K$_{2}$OsCOBr$_{5}$(100) surface [Pnma, orthorhombic], O-terminated, with Br, C and OsBr$_{2}$ beneath by r2SCAN+rVV10 => occupied surface-state level above the bulk VBM 0.11 eV, isotropic surface stress f (tensile positive) 0.2 N/m
MgZnPtO4 [Imma], (101) surface, ending in half a plane of Mg over Zn by r2SCAN => occupied surface-state level above the bulk VBM 0.23 eV, isotropic surface stress f (tensile positive) -1.3 N/m
ZnGa$_{2}$VO$_{6}$(110) surface [C2/c, monoclinic], O-terminated, with O and V beneath by r2SCAN+U => occupied surface-state level above the bulk VBM 0.54 eV, isotropic surface stress f (tensile positive) 2.5 N/m
double perovskite NaLa$_{2}$OsO$_{6}$(010) surface, O-terminated, with O and La beneath by r2SCAN => occupied surface-state level above the bulk VBM 0.20 eV, isotropic surface stress f (tensile positive) 0.1 N/m
SrP$_{2}$O$_{6}$(011) surface [P2$_{1}$/c, monoclinic], terminated by a half-occupied layer of O, with O, PO, a half-occupied layer of O and O beneath by r2SCAN => occupied surface-state level above the bulk VBM 1.62 eV, isotropic surface stress f (tensile positive) 0.3 N/m
Ba2MgB2S6 [C2/m], (20-1) surface, ending in S over B by r2SCAN => occupied surface-state level above the bulk VBM 0.75 eV, isotropic surface stress f (tensile positive) -0.7 N/m
PrB3O6 [C2/c], (010) surface, ending in 2 B over 2 O by r2SCAN (remark: 4f levels left out) => occupied surface-state level above the bulk VBM 0.10 eV, isotropic surface stress f (tensile positive) 0.5 N/m
rhodonite (MnSiO$_{3}$), (01-1) surface, terminated by a half-occupied layer of O, with Mn (out of MnO), O (out of MnO), a half-occupied layer of O and Si beneath by r2SCAN+U => occupied surface-state level above the bulk VBM 0.43 eV, isotropic surface stress f (tensile positive) 1.0 N/m
Sr2SiO3Cl2 [I4/m], (110) surface, ending in half a plane of Cl over 2 O by r2SCAN => occupied surface-state level above the bulk VBM 0.53 eV, depth of empty surface states below the conduction band minimum 0.19 eV, isotropic surface stress f (tensile positive) 0.6 N/m
SnN$_{2}$Se$_{2}$(100) surface [C2/m, monoclinic], Se-terminated, with N beneath by r2SCAN+rVV10 => occupied surface-state level above the bulk VBM 0.17 eV, isotropic surface stress f (tensile positive) 0.4 N/m
double perovskite Sr$_{2}$CrNbO$_{6}$(110) surface, terminated by a half-occupied layer of O, with Sr$_{2}$CrNbO$_{2}$ beneath by r2SCAN+U => occupied surface-state level above the bulk VBM 0.51 eV, isotropic surface stress f (tensile positive) 0.7 N/m
CuI [P-3m1], (01-11) surface, ending in Cu over I by r2SCAN+rVV10 => occupied surface-state level above the bulk VBM 0.21 eV, depth of empty surface states below the conduction band minimum 0.25 eV, isotropic surface stress f (tensile positive) 0.1 N/m